First-principles data

HSE06 with spin-orbit coupling predicts that Pb₂Se₅ (space group P1) has a calculated band gap of 0.60 eV.
HSE06 predicts that Pt₇MoN₁₆ (space group R3̄) has a calculated band gap of 0.00 eV.
r2SCAN+rVV10 gives Y₅Hf₃N₈ (space group R3̄m) a calculated band gap of 0.00 eV.
r²SCAN gives SrAl2SiO3N2 (space group P212121) a calculated band gap of 3.63 eV.
HSE06 predicts that L-SbOF (space group Pnma) has a calculated band gap of 4.27 eV.
HSE06 gives RaGd2O4 (space group Pnma) a calculated band gap of 4.78 eV.
r²SCAN predicts that Ca2MgGe2 (space group C2/m) has a calculated band gap of 0.00 eV.
r²SCAN predicts that Sr₂Au₆Si₃ (space group R3̄c) has a calculated band gap of 0.00 eV.
r2SCANh gives Sn₃Te₄ (space group R3̄m) a calculated band gap of 0.00 eV.
HSE06 predicts that diamond-cubic Ge (space group Fd-3m) has a calculated band gap of 0.77 eV.
r²SCAN gives Sc2FeSi2 (space group C2/m) a calculated band gap of 0.00 eV.
HSE06 predicts that CaMg2Sc2O6 (space group Cmcm) has a calculated band gap of 5.38 eV.
r2SCANh predicts that LuBi₁₇In₆O₃₆ (space group P1) has a calculated band gap of 3.31 eV.
r2SCAN+rVV10 gives Ti₃B₃N (space group Cmcm) a calculated band gap of 0.00 eV.
HSE06 predicts that Ga₂V₄O₉ (space group P3̄c1) has a calculated band gap of 2.32 eV.
DD-r2SCANH with spin-orbit coupling gives scheelite hafnium germanate a calculated band gap of 7.23 eV.